1. Ba5Te3SSe in Cm: r2SCAN meta-GGA frequency of the lowest Γ-point optical mode (negative values denote imaginary frequencies) 45.93 cm⁻¹
2. ordered In0.2Ga0.8P0.6As0.4 in R3m, +1.5% axial strain in the [11-20] direction: r2SCAN meta-GGA frequency of the lowest Γ-point optical mode (negative values denote imaginary frequencies) 44.89 cm⁻¹
3. Ti2Au4Ni2B in I4/mmm: GGA-PBEsol frequency of the lowest Γ-point optical mode (negative values denote imaginary frequencies) -60.52 cm⁻¹
4. NiAu3 in P4/mmm, -3% biaxial strain in the (001) plane: EAM (force field) frequency of the lowest Γ-point optical mode (negative values denote imaginary frequencies) 59.52 cm⁻¹
5. Be3Zn5S7Se in P3m1: PET-MAD-S 1.6 (machine-learned potential) frequency of the lowest Γ-point optical mode (negative values denote imaginary frequencies) 37.13 cm⁻¹, lattice thermal conductivity (κxx + κyy + κzz)/3 at room temperature 13.36 W/m·K, phonon thermal conductivity perpendicular to the c-axis at room temperature 15.53 W/m·K, c-axis lattice thermal conductivity at room temperature 9.010 W/m·K, orientation-averaged phonon thermal conductivity at room temperature for isotopically pure material 14.04 W/m·K
6. HfNiP in P-6m2, (0001) in-plane biaxial strain of -1.2%: r2SCAN meta-GGA frequency of the lowest Γ-point optical mode (negative values denote imaginary frequencies) 133.6 cm⁻¹
7. InB4NP4 in R3m: GFN1-xTB (tight binding) frequency of the lowest Γ-point optical mode (negative values denote imaginary frequencies) 72.10 cm⁻¹
8. CuSnP2 in I-42d: DFT-LDA frequency of the lowest Γ-point optical mode (negative values denote imaginary frequencies) 88.94 cm⁻¹